Calculated properties

Cu2O(100) with 5.6 bridging OH per nm² (a model of copper's native oxide), bis(ethylcyclopentadienyl)ruthenium adsorbed on a full inhibitor layer of 3-hexyne (bound by hexyne + H* → C6H11*; 2.8 per nm²), 1.43 nm² cell by r2SCAN+rVV10 → shortest distance from the molecule's H to an inhibitor's C 2.64 Å, height of the precursor's Ru above the undisturbed layer's top heavy atom 1.6 Å, net Bader charge of the adsorbed molecule 0.01 e
clean TiN(100), bis(ethylcyclopentadienyl)ruthenium adsorbed on a full inhibitor layer of p-toluidine (bound by toluidine → C7H8N* + ½ H2; 5.6 per nm²), less one molecule per cell,, 1.78 nm² cell by r2SCAN+rVV10 → shortest distance from the molecule's H to an inhibitor's C 2.58 Å, height of the precursor's Ru above the undisturbed layer's top heavy atom 2.9 Å, net Bader charge of the adsorbed molecule 0.01 e